Q: What does r2SCAN+D4+SOC give for rhombohedral In₂GaAl₂Sb₅ (space group R3m) (under an applied pressure of 1 GPa)?
A: The volume is 30.6 Å³/atom.

Q: What does HSE06 hybrid DFT give for cubic TlRbSe (space group F4̄3m) (in the CsRbSe lattice)?
A: The theoretical energy band gap is 2.05 eV.

Q: What does DFT-LDA give for cubic Fe₇Co (space group Im3̄m)?
A: The volume is 10.5 Å³/atom.

Task: estimate the vdW-DF-cx result for triclinic Au₂Hg₂Sc₂TeS₅ (space group P1).
Answer: theoretical Eg (direct) 1.785 eV